Calculated properties

When NaNdS2 (R-3m) is calculated with r²SCAN+rVV10 (remark: 4f moments left out), the net magnetization is 0.00 μ_B/atom.
When Ba2 Se3 Tl2 (R-3m) is calculated with r²SCAN+rVV10, the V/N is 35.1 A^3/atom.
We ran r2SCAN on HfP2 (Pnma) and found that its formation energy is -1.01 eV/atom.
We ran r2SCAN on Ni2 Si1 Zn1 (Fm-3m) and found that its density is 7.87 g/cm³, its ΔE vs. competing phases is 59 meV atom⁻¹, its cohesive energy (E_coh) is 4.23 eV/atom and its density of states at the Fermi energy is 0.40 per eV per atom.